Computed values

Interstitial Mn in alpha-Al2O3 (space group R-3c) was studied in DD-RSH-CAM, where its nearest-neighbor Mn-O distance (charge state -2) equals 2.11 Å.